Simulation summary

[PBEsol] Ti3Ru3GeSi2 (No. 189): density of states within about 0.2 eV of the Fermi level = 0.582 states/eV per atom, shear modulus (Hill average) = 90.16 GPa, Young's modulus (Hill average) = 236.8 GPa, elastic constant C11 = 346.8 GPa, elastic constant C12 = 146.7 GPa, elastic constant C13 = 168.3 GPa
[r²SCAN] Lu2PdAl6 (No. 164): density of states within about 0.2 eV of the Fermi level = 0.424 states/eV per atom
[SCAN+rVV10] Sc2NiAs (No. 38), -2% equibiaxial strain in (001): density of states within about 0.2 eV of the Fermi level = 0.519 states/eV per atom, mean Fermi velocity = 3.170 10⁵ m/s, energy relative to the unstrained cell = 11.99 meV/atom, mean in-plane stress, positive in tension = -4.772 GPa
[LDA] Ti2W (No. 12): density of states within about 0.2 eV of the Fermi level = 1.536 states/eV per atom
[r²SCAN+SOC] LaYRu2Co2B4 (No. 21), uniaxial ε_[100] = +1.5%, ε_⊥ = 0: density of states within about 0.2 eV of the Fermi level = 0.236 states/eV per atom, energy relative to the unstrained cell = 3.128 meV/atom, uniaxial stress, positive in tension = 4.755 GPa
[PBEsol+SOC] ZrIrCoAl (F-43m), +1.2% biaxial strain in the (001) plane: density of states within about 0.2 eV of the Fermi level = 0.376 states/eV per atom, largest spin moment on one atom = 0.964 μB, largest orbital moment on one atom, in size = 0.019 μB
[HSE06] Ca2Pd3Si (No. 166), +1% equibiaxial strain in (11-20): density of states within about 0.2 eV of the Fermi level = 0.189 states/eV per atom, energy relative to the unstrained cell = 2.113 meV/atom, mean in-plane stress, positive in tension = 1.857 GPa
[r²SCAN+rVV10+SOC] SrAs3 (C2/m): density of states within about 0.2 eV of the Fermi level = 0.059 states/eV per atom
[HISS] TiRu2In (Fm-3m): density of states within about 0.2 eV of the Fermi level = 0.555 states/eV per atom, mean Fermi velocity = 4.206 10⁵ m/s
[MS0] Y2IrAgC (No. 123): density of states within about 0.2 eV of the Fermi level = 0.287 states/eV per atom
[r²SCAN] TaV2N3 (No. 155): density of states within about 0.2 eV of the Fermi level = 0.075 states/eV per atom
[revTPSS] ZrN (No. 189): density of states within about 0.2 eV of the Fermi level = 0.690 states/eV per atom